DFT results

Si (silicon) (Fd$\bar{3}$m), (111)[11$\bar{2}$] shear loading, all other σ$_{ij}$ = 0 | PBEsol (remark: the same calculation in r2SCAN missed its lab check) | τ$_{ideal}$ (true shear stress, first peak) 6.68 GPa
AlN (aluminum nitride) (P6$_3$mc), ordered alloy with Y substituting for 1 of 2 Al atoms, B4 (wurtzite) lattice, electrically neutral P3m1 cell of AlYN$_2$, layered ordering with all-Y (0001) planes, [$\bar{1}$2$\bar{1}$0] shear deformation on (10$\bar{1}$0), all other stresses held at zero | RPBE (remark: not checked against measurements; earlier instabilities weren't tested) | τ$_{ideal}$ (true shear stress, first peak) 4.98 GPa | shear strain (engineering) at peak stress 14.9 % | ideal shear strength change (τ$_{alloy}$ − τ$_{host}$)/τ$_{host}$ -72.3 %